DFT results

Crystal & System & Theory & Remark & Result \\
\hline
clean (101) facet of anatase TiO$_{2}$ & reaction MoO2Cl2 → MoO2Cl* + Cl* (dissociative adsorption), 1.16 nm² supercell & r2SCAN+rVV10 & - & interatomic distance of the newly created Mo-O bond in the reaction product 1.82 Å; interatomic distance of the newly created Cl-Ti bond in the reaction product 2.25 Å \\
hydroxylated ZrO$_{2}$(-111) in the monoclinic phase, with 4.5 bridging OH/nm² & reaction Mo(NMe2)4 → Mo(NMe2)3* + NMe2* (with further changes of bonds; Mo(NMe2)4 = tetrakis(dimethylamido)molybdenum), surface cell area 1.33 nm² & r2SCAN+rVV10 & other bonds change too & interatomic distance across the newly formed Mo–O bond in the relaxed product 1.84 Å; interatomic distance across the newly formed N–Zr bond in the relaxed product 2.50 Å \\
GaAs(110) surface terminated by one OH per top-layer Ga and one H per top-layer As & reaction O-H* + MoO2Cl2 → O-MoO2Cl* + HCl (first ligand exchange), 1.35 nm² supercell & r2SCAN+rVV10 & - & interatomic distance of the newly created Mo-O bond in the reaction product 1.84 Å \\
hydroxylated bixbyite In$_{2}$O$_{3}$(111), OH_br density = 3.4 nm⁻² (br = bridging) & reaction O-H* + MoO2Cl2 → O-MoO2Cl* + HCl (first ligand exchange), 1.78 nm² supercell & r2SCAN+rVV10 & - & interatomic distance of the newly created Mo-O bond in the reaction product 1.76 Å \\
non-crystalline SiO$_{2}$ with 4.1 surface OH groups per square nanometer & reaction Mo(MeCp)(CO)2(NO) → Mo(MeCp)(CO)(NO)* + CO (Mo(MeCp)(CO)2(NO) = dicarbonyl(methylcyclopentadienyl)(nitrosyl)molybdenum), surface cell area 1.45 nm² & r2SCAN+rVV10 & one patch of a glass that a learned potential made; the slab has a lower form & interatomic distance across the newly formed Mo–O bond in the relaxed product 2.24 Å \\
O-terminated TiN(111) with 1 ML O on the sites of the next N layer and H on 1/3 of the O atoms & reaction O-H* + MoO2Cl2 → O-MoO2Cl* + HCl, surface cell area 0.93 nm² & r2SCAN+rVV10 & - & interatomic distance across the newly formed Mo–O bond in the relaxed product 1.91 Å \\
non-crystalline Al$_{2}$O$_{3}$ with 7.2 surface OH groups per square nanometer & reaction Mo(PhEt)2 → Mo(PhEt)* + PhEt (Mo(PhEt)2 = bis(ethylbenzene)molybdenum), surface cell area 2.22 nm² & r2SCAN+rVV10 & one patch of a glass that a learned potential made; other bonds change too; the slab has a lower form & interatomic distance across the newly formed Mo–O bond in the relaxed product 2.33 Å \\